Simulation summary

With HSE06 hybrid DFT, we obtain for Ni substituting for Pt in RuPt in C2/m (1 in 18) an electronic DOS in a window of about ±0.4 eV centered on the Fermi energy of 0.756 states/eV per atom.
With HSE06 hybrid DFT, we obtain for a neutral vacancy on the strontium sublattice (V_Sr) in Al3 Cu2 Sr1 in Cmcm, No. 63 (24-atom cell) an electronic DOS in a window of about ±0.4 eV centered on the Fermi energy of 0.264 states/eV per atom.
Calculations on Mo1 Pt2 Se8 V1 in P2, No. 3 with DFT-LDA yield an electronic DOS in a window of about ±0.4 eV centered on the Fermi energy of 0.439 states/eV per atom, a spin polarization near the Fermi level of -3.13 % and a largest single-site spin moment (m_max) of 0.360 μ_B.
With HISS, we obtain for a neutral vacancy on the calcium sublattice (V_Ca) in Ag1 Ca2 Cu3 Sn4 in P-4m2, No. 115 (30-atom cell) an electronic DOS in a window of about ±0.4 eV centered on the Fermi energy of 0.363 states/eV per atom.
Calculations on Cu3 Ni3 Sn2 in Pmmm, No. 47 with rev-vdW-DF2 yield an electronic DOS in a window of about ±0.4 eV centered on the Fermi energy of 0.511 states/eV per atom.
Calculations on zirconium incorporated on the lanthanum sublattice (Zr_La) (next to 4 Cu, 10 Ge and 1 Pt) in Cu1 Ge4 La2 Pt1 in C2, No. 5 (1 in 8) with HSE06 hybrid DFT yield an electronic DOS in a window of about ±0.4 eV centered on the Fermi energy of 0.264 states/eV per atom.
Calculations on a neutral vacancy on the nickel sublattice (V_Ni) in Fe1 Ga1 Nb1 Ni1 in I-4m2, No. 119 (32-atom cell) with mBEEF yield an electronic DOS in a window of about ±0.4 eV centered on the Fermi energy of 0.525 states/eV per atom.
Calculations on a neutral vacancy on the carbon sublattice (V_C) (next to 1 Hf and 5 Ti) in ordered Hf0.5Ti0.5C in P4/nmm, No. 129 (32-atom cell) with OFR2 yield an electronic DOS in a window of about ±0.4 eV centered on the Fermi energy of 0.218 states/eV per atom.
Calculations on neutral tantalum on the palladium site (Ta_Pd) (site 3 of 4) in Mg1 Pd9 Ta2 in P4/mmm, No. 123 (24-atom cell) with r2SCAN+D3(BJ) yield an electronic DOS in a window of about ±0.4 eV centered on the Fermi energy of 0.362 states/eV per atom.
Calculations on a neutral vacancy on the copper sublattice (V_Cu) (site 2 of 2) in Cu3 Si1 in Pmmn, No. 59 (32-atom cell) with DFT-LDA yield an electronic DOS in a window of about ±0.4 eV centered on the Fermi energy of 0.274 states/eV per atom.
Calculations on hafnium incorporated on the calcium sublattice (Hf_Ca) (next to 6 As and 6 Cu) in As4 Ca3 Cu2 Ni2 in P-3m1, No. 164 (1 in 9) with DFT (PBEsol) yield an electronic DOS in a window of about ±0.4 eV centered on the Fermi energy of 0.420 states/eV per atom.
With HSEsol, we obtain for neutral interstitial lead (Pb_i) in As1 O6 Pb1 Pt1 in P312, No. 149 (27-atom cell) (remark: doubtful: a missing or small moment may come from starting with too little spin, or none) an electronic DOS in a window of about ±0.4 eV centered on the Fermi energy of 0.187 states/eV per atom.
Calculations on Hf1 Pd1 Si1 in P31m, No. 157 with r2SCAN+rVV10+SOC yield an electronic DOS in a window of about ±0.4 eV centered on the Fermi energy of 0.385 states/eV per atom.
Calculations on S substituting for Se in Sc2Se in P63/mmc (1 in 8) with HSE06 hybrid DFT (remark: doubtful: the cells may differ in a second way, such as a distortion that only some of them made, so their differences needn't come from the stated change) yield an electronic DOS in a window of about ±0.4 eV centered on the Fermi energy of 0.877 states/eV per atom.
With optB86b-vdW, we obtain for Nb8As3P5 in Pmm2 an electronic DOS in a window of about ±0.4 eV centered on the Fermi energy of 0.296 states/eV per atom.
With DFT-LDA, we obtain for gallium incorporated on the ruthenium sublattice (Ga_Ru) in orthorhombic RuB2 (1 in 8) an electronic DOS in a window of about ±0.4 eV centered on the Fermi energy of 0.281 states/eV per atom.
With HSE06 hybrid DFT, we obtain for ordered Hf0.5Ti1.5V3Mo2 in Cm, No. 8 an electronic DOS in a window of about ±0.4 eV centered on the Fermi energy of 0.900 states/eV per atom.
Calculations on Mg1 Ru2 Ta1 in Fm-3m, No. 225 with r2SCAN meta-GGA yield an electronic DOS in a window of about ±0.4 eV centered on the Fermi energy of 0.695 states/eV per atom.
Calculations on silicon incorporated on the gallium sublattice (Si_Ga) (site 1 of 3) in Ga1 Mn1 in R-3m, No. 166 (1 in 13) with AM05 yield an electronic DOS in a window of about ±0.4 eV centered on the Fermi energy of 0.739 states/eV per atom, a spin polarization near the Fermi level of 5.40 % and a largest single-site spin moment (m_max) of 2.603 μ_B.
With optB88-vdW, we obtain for a neutral Ru-on-Ti antisite (site 2 of 2) in Ti3WRu4 in R-3m (32-atom cell) an electronic DOS in a window of about ±0.4 eV centered on the Fermi energy of 0.730 states/eV per atom.
Calculations on Al2 Mn1 Pd1 in P4/mmm, No. 123 with MGGAC yield an electronic DOS in a window of about ±0.4 eV centered on the Fermi energy of 0.338 states/eV per atom, a spin polarization near the Fermi level of 3.26 % and a largest single-site spin moment (m_max) of 3.364 μ_B.
Calculations on silicon incorporated on the arsenic sublattice (Si_As) in As1 N2 Sb1 Ti4 in P-6m2, No. 187 (1 in 4) with r2SCAN meta-GGA yield an electronic DOS in a window of about ±0.4 eV centered on the Fermi energy of 0.523 states/eV per atom.
With HISS, we obtain for In substituting for Pd (8-fold site) in Sr2CaPd3Sb4 in C222 (1 in 9) an electronic DOS in a window of about ±0.4 eV centered on the Fermi energy of 0.304 states/eV per atom.
With rVV10, we obtain for I substituting for Se (site 1 of 4) in TaSe2 in P-6m2 (1 in 24) an electronic DOS in a window of about ±0.4 eV centered on the Fermi energy of 0.667 states/eV per atom.